First-principles data

We ran r2SCAN on Zn6AgCu (#25) and found that its wavelength of the dip in reflectivity is 700 nm and its minimum reflectance of the dip is 47 %.

We ran r2SCAN on Sn3AuSr2 (#69) and found that its nearest-neighbour Au–Sn distance is 2.65 angstrom and its nearest-neighbour Sr–Sn distance is 3.60 angstrom.

When Y3Te2S (#164) is calculated with r²SCAN+rVV10, the calculated energy gap is 0.00 eV.

When Ti2Mg2CaO7 (#36) is calculated with r2SCAN, the shear modulus of elasticity is 93.9 GPa, the Young's modulus E is 238 GPa, the Poisson's ratio is 0.27, the ρ_calc is 3.86 g/cm³, the K is 170 GPa and the elastic anisotropy index Aᵁ is 0.11.

We ran r²SCAN+rVV10 on Sc2BiTl3Te6 (#12) and found that its nearest-neighbour Sc–Te distance is 2.96 angstrom, its nearest-neighbour Bi–Te distance is 3.10 angstrom and its nearest-neighbour Tl–Te distance is 3.33 angstrom.

When ScZrPt2 (Amm2) is calculated with r2SCAN, the interband ε2 at 3 eV is 13 and the interband ε2 at 5 eV is 9.8.

When InSr3As3 (#62) is calculated with r²SCAN+rVV10 shifted to the HSE06 gap, the calculated E_onset − Eg is 0.08 eV, the absorption threshold for vertical transitions at α = 10 μm⁻¹ is 2.40 eV, the absorption coefficient at 589 nm from direct transitions is 6.6 per μm and the ideal solar cell efficiency η (thickness L = 0.5 μm, direct absorption) is 30.1 %.

We ran r2SCAN on Au2Nb3 (#139) and found that its mean atoms-in-molecules (AIM) basin volume for Nb is 16.2 Å³ and its mean atoms-in-molecules (AIM) basin volume for Au is 19.9 Å³.

When RhVTe4 (Cm) is calculated with r²SCAN+rVV10, the single-crystal elastic constant C11 is 49.6 GPa, the single-crystal elastic constant C12 is 31.5 GPa, the single-crystal elastic constant C13 is 22.0 GPa, the single-crystal elastic constant C22 is 96.5 GPa, the single-crystal elastic constant C23 is 27.9 GPa and the single-crystal elastic constant C33 is 93.2 GPa.

We ran r2SCAN on TbPdIn (P-62m) (remark: 4f levels left out) and found that its calculated energy gap is 0.00 eV.

We ran r2SCAN on ZnRu3Y4 (#123) and found that its cell volume per atom is 20.2 Å3/atom.

When RhCdIO6 (#163) is calculated with HSE06, the calculated energy gap is 2.35 eV.

We ran r2SCAN on GaMn4GeC2 (#187) and found that its absorption cross section per unit volume of a small sphere in water from 400 to 700 nm is 12 μm²/μm³ and its absorption cross section per unit volume of a small sphere in water from 700 to 1350 nm is 4.1 μm²/μm³.

When Ga5AgTi4 (#123) is calculated with r2SCAN, the resistivity–mean free path product along the worst axis is 18.9 ×10⁻¹⁶ Ω m².

We ran r2SCAN on YSc4Zr (Amm2) and found that its principal EFG component Vzz at the Y site is -2.93 ×10²¹ V/m², its Y-site field-gradient asymmetry parameter is 0.12, its principal EFG component Vzz at the Zr site is -4.43 ×10²¹ V/m², its Zr-site field-gradient asymmetry parameter is 0.77, its magnitude of the Zr quadrupole coupling constant is 18.8 MHz and its highest Zr NQR frequency is 5.18 MHz.

We ran r2SCAN on ZnNi3Sc3 (#63) and found that its interband ε2 at 3 eV is 13 and its interband ε2 at 5 eV is 6.3.